Calculated properties

2H-niobium(IV) sulfide (2H (trigonal prismatic) before optimization) was studied in r2SCAN (remark: doubtful: it includes the strain energy of another functional's geometry), where its structural energy difference relative to the P63/mmc form equals -7.65 meV per atom.

rutile titanium(IV) oxide was studied in Buckingham (force field), where its structural energy difference relative to the P63/mmc form equals -504.1 meV per atom.

cubic dilithium disulfide (LiS) (Fm$\bar{3}$m) was studied in RPA@r2SCAN, where its structural energy difference relative to the P63/mmc form equals 507.9 meV per atom.

1T-tantalum(IV) telluride (P$\bar{3}$m1) was studied in LDA (remark: doubtful: it includes the strain energy of another functional's geometry), where its structural energy difference relative to the P63/mmc form equals 14.00 meV per atom.

Within rSCAN, trigonal Ni$_2$In (P$\bar{3}$m1) (remark: doubtful: it includes the strain energy of another functional's geometry) is found to have a structural energy difference relative to the P63/mmc form of -27.77 meV per atom.

BaSn (Cmcm) was studied in TPSS (remark: doubtful: it includes the strain energy of another functional's geometry), where its structural energy difference relative to the P63/mmc form equals -223.8 meV per atom.

Within BLYP, trigonal Zr$_2$N$_2$Te (P$\bar{3}$m1) (remark: doubtful: it includes the strain energy of another functional's geometry) is found to have a structural energy difference relative to the P63/mmc form of 5.14 meV per atom.

fluorite-type strontium dichloride (Fm$\bar{3}$m) was studied in r2SCAN (remark: doubtful: it includes the strain energy of another functional's geometry), where its structural energy difference relative to the P63/mmc form equals -165.2 meV per atom.

CaH2 (Fm-3m) was studied in RPA@r2SCAN, where its structural energy difference relative to the P63/mmc form equals -60.29 meV per atom.

CaCuBi (P63mc) was studied in BLYP (remark: doubtful: it includes the strain energy of another functional's geometry), where its structural energy difference relative to the P63/mmc form equals 6.91 meV per atom.